1. an O dangling bond (backed by one Hf) with Cl in place of the O near the interface of amorphous HfO2 on monolayer WS2, 2.0 Å into the amorphous HfO2 from interface 1: HISS (remark: one site in one model; shallow levels aren't counted) most stable charge state from VBM to CBM of ML WS2 0.00 e